r²SCAN+SOC predicts that a neutral N vacancy (V_N) (site 6 of 7) in Ga7InN7As (Pm, #6) (32-atom cell, μi = μi(pure element)) (remark: doubtful: it includes the strain energy of another functional's geometry) has a formation energy of 0.08 eV.
DFT-HSE06 gives the (100) surface plane of PdVNb6 (I4/mmm, #139) (slab thickness = 6.9 Å) a density of states within about 0.2 eV of the Fermi level of 0.868 states/eV per atom.